Calculated properties

Calculations on the reaction Rh(acac)(CO)2* → Rh(CO)2* + acac* on Rh(211) precovered with 5.6 CH3 per nm² (1.78 nm² cell, acac: acetylacetonate) with rev-vdW-DF2 yield a Rh–O distance in the transition state, breaking bond of 2.97 Å, a ν‡ (magnitude of the imaginary frequency, fixed slab) of 73 cm⁻¹, a Q_ads^TS (Bader, net) of -0.88 e and a ΔZPE‡ (forward) of -0.02 eV.